DFT results

| Formula | Case | Functional | Remark | Result |
|---|---|---|---|---|
| a free-standing (010) film of 8 cation layers cut from polar orthorhombic (Pca21) HfO2 | polar axis c, with 2 H2O taken up on each face per 26 Å² cell | r2SCAN on r2SCAN+rVV10 geometries | not checked against measurements | energy relative to the bulk monoclinic (P21/c) phase and free H2O at 0 K 23.8 meV per cation; energy of the crystal that it was cut from relative to the bulk monoclinic (P21/c) phase 61.7 meV per cation |
| substrate-free ZrO2 film 6 cation layers thick, cut parallel to the (001) plane of the monoclinic P21/c crystal | H2O uptake: 4 per 27 Å² per face | r2SCAN on r2SCAN+rVV10 geometries | not checked against measurements | energy relative to the bulk monoclinic (P21/c) phase and free H2O at 0 K -263.8 meV per cation |
| substrate-free Hf0.5Zr0.5O2 film 6 cation layers thick, cut parallel to the (001) plane of the monoclinic P21/c crystal | cations ordered in alternating Hf and Zr planes, 1 H2O per surface, in-plane cell area 27 Å² | PBEsol on r2SCAN+rVV10 geometries | not checked against measurements | energy relative to the bulk monoclinic (P21/c) phase and free H2O at 0 K 110.6 meV per cation; energy of the crystal that it was cut from relative to the bulk monoclinic (P21/c) phase 0.1 meV per cation |